| Compound | System | Theory | Remark | Result |
|---|---|---|---|---|
| H-covered AlN(10-10) at a coverage of 19.4 H atoms/nm², starting from the clean surface | surface unit cell of 0.93 nm² | r2SCAN+rVV10 | a rebuilt layer, which a real surface needn't reach | highest occupied level of the slab's upper half (relative to vacuum) -6.90 eV |
| fluorine-modified α-Al₂O₃(0001) (7.3 O/nm² of the bare surface replaced, each by 2 F) | surface unit cell of 1.37 nm² | HSE06//r2SCAN+rVV10 | a rebuilt layer, which a real surface needn't reach | highest occupied level of the slab's upper half (relative to vacuum) -10.00 eV; lowest unoccupied level of the slab's upper half (relative to vacuum) -2.36 eV |
| rearranged, initially bare monoclinic HfO₂(001) surface at an adsorbed HCl coverage of 11.4 nm⁻² | surface unit cell of 1.05 nm² | r2SCAN+rVV10 | a rebuilt layer, which a real surface needn't reach | highest occupied level of the slab's upper half (relative to vacuum) -8.25 eV; lowest unoccupied level of the slab's upper half (relative to vacuum) -3.61 eV |
| β-Si₃N₄(0001) (6.0 OH/nm², 6.0 NH/nm²) after Cl substitution of 2.0 OH/nm² | surface unit cell of 1.50 nm² | HSE06//r2SCAN+rVV10 | the starting surface has a lower form | highest occupied level of the slab's upper half (relative to vacuum) -7.24 eV; lowest unoccupied level of the slab's upper half (relative to vacuum) -1.14 eV |